At the r²SCAN level, an O atom (bonded to 3 In and 1 Zn; 3.48 Å from the defect) at an O vacancy (charge 0; the missing O was bonded to 2 In and 1 Zn; nearest metals In at 1.4 Å, In at 2.1 Å, Zn at 2.2 Å, In at 3.2 Å and Zn at 3.3 Å) in amorphous indium gallium zinc oxide with an atomic ratio of In:Ga:Zn = 5:1:3 (remark: not checked against measurements; a learned potential made the glass; with the core hole its sign may differ) shows an initial-state O 1s binding-energy shift (relative to its element's mean in the defect-free film) of -0.08 eV and an initial-state O 1s binding-energy shift (relative to the same atom without the defect) of -0.02 eV.
At the r²SCAN level, an O atom (bonded to 1 In, 1 Ga and 1 Zn; 3.44 Å from the defect) at an O vacancy holding one H (charge +1; as H on metal; the missing O was bonded to 1 Ga and 2 Zn; nearest metals Ga at 1.7 Å, Zn at 1.8 Å, Zn at 2.4 Å, Zn at 3.3 Å and Zn at 3.4 Å) in amorphous InGaZnO4 of low density (5.53 g/cm³) (remark: not checked against measurements; a learned potential made the glass; without the cell's charged background, about 0.2 eV higher per unit of positive charge; with the core hole its sign may differ) shows an initial-state O 1s binding-energy shift (relative to its element's mean in the defect-free film) of 0.29 eV and an initial-state O 1s binding-energy shift (relative to the same atom without the defect) of 0.42 eV.
According to r²SCAN, an O atom (bonded to 1 In, 1 Ga and 2 Zn; 3.81 Å from the defect) at interstitial H (charge -1; as a hydroxyl; nearest metals Zn at 2.3 Å, Zn at 2.5 Å, Zn at 2.7 Å, In at 2.7 Å and In at 2.8 Å) in amorphous indium gallium zinc oxide with an atomic ratio of In:Ga:Zn = 4:2:3 (remark: not checked against measurements; a learned potential made the glass; it may ionize in a larger cell; metals trap two of the electrons, and in HSE06 such forms are almost never as stable as charge +1; without the cell's charged background, about 0.2 eV higher per unit of positive charge; with the core hole its sign may differ) has an initial-state O 1s binding-energy shift (relative to its element's mean in the defect-free film) of 1.07 eV and an initial-state O 1s binding-energy shift (relative to the same atom without the defect) of 0.22 eV.
At the r²SCAN level, an O atom (bonded to 1 In and 2 Ga; 3.70 Å from the defect) at interstitial H (charge +1; as a hydroxyl; nearest metals In at 2.7 Å, In at 2.7 Å, In at 2.9 Å, Ga at 2.9 Å and In at 3.0 Å) in amorphous In-Ga oxide (In:Ga = 1:1) (remark: not checked against measurements; a learned potential made the glass; without the cell's charged background, about 0.2 eV higher per unit of positive charge; with the core hole its sign may differ) shows an initial-state O 1s binding-energy shift (relative to its element's mean in the defect-free film) of 0.41 eV and an initial-state O 1s binding-energy shift (relative to the same atom without the defect) of 0.00 eV.